Computed values

formula & system & method & remark & result \\
\hline
an Al vacancy with added H near the interface of amorphous Al2O3 on amorphous InGaZnO4 & 1.8 Å into the amorphous Al2O3 from interface 1 & HSE06 & one site in one model; includes a wider rearrangement of the stack; the passivant doesn't stay bonded at the defect; its depth differs with its charge; not checked against measurements & passivation reaction energy (negative if exothermic) exchanging atoms with H2 molecules (Fermi level at mid-gap of amorphous InGaZnO4) -2.89 eV \\
an O vacancy with added H near the interface of Si4O5N2 on Si(001) & 0.6 Å into the Si from interface 2 & HSE06 & one site in one model; a nearby site is lower; a lower state of another sort isn't counted; not checked against measurements & passivation reaction energy (negative if exothermic) exchanging atoms with H2 molecules (Fermi level at mid-gap of Si) 0.48 eV \\
substitutional N on an O site with added H near the amorphous HfO$_{2}$/amorphous In$_{3}$GaZn$_{2}$O$_{8}$ interface & 6.4 angstroms inside the In$_{3}$GaZn$_{2}$O$_{8}$ (amorphous) from interface 1 & HISS & one site in one model; includes a wider rearrangement of the stack; its depth differs with its charge; the passivant doesn't stay bonded at the defect; not checked against measurements & passivation reaction energy (negative if exothermic) exchanging atoms with H2 molecules (Fermi level at mid-gap of amorphous In3GaZn2O8) -1.87 eV \\
V_N carrying 2 extra H atoms near the Si$_{3}$N$_{4}$ interface with the polar faces of GaN & a-Si$_{3}$N$_{4}$/GaN(000-1) N-face, interface 2, 1.4 Å into the a-Si$_{3}$N$_{4}$ & HSE06 & one site in one model; the passivant doesn't stay bonded at the defect; not checked against measurements & passivation reaction energy (negative if exothermic) exchanging atoms with H2 molecules (Fermi level at mid-gap of GaN) -1.69 eV \\
B_Si–H complex near the Si(001)/SiO$_{2}$ interface & z = 7.8 Å into Si, with z = 0 at interface 1 & r²SCAN & one site in one model; not checked against measurements & passivation reaction energy (negative if exothermic) exchanging atoms with H2 molecules (Fermi level at mid-gap of Si) 0.52 eV \\
Si vacancy with added 3 H near the interface of SiO$_{2}$ on Si$_{0.75}$Ge$_{0.25}$(001) strained to Si & d$_{int}$ = 3.5 Å (in Si$_{0.75}$Ge$_{0.25}$, from interface #1) & r²SCAN & one site in one model; a nearby site is lower; a lower state of another sort isn't counted; includes a wider rearrangement of the stack; not checked against measurements & passivation reaction energy (negative if exothermic) exchanging atoms with H2 molecules (Fermi level at mid-gap of Si0.75Ge0.25) -2.08 eV \\